Crystal & Space group & Functional & Remark & Enthalpy of mixing ΔH$_{mix}$ from the P-62m end members ScMnGe and HfMnGe [meV/atom] \\
\hline
HfSc$_2$Mn$_3$Ge$_3$ & Amm2, No. 38 & optB88-vdW & doubtful: it includes the strain energy of another functional's geometry & -3.774 \\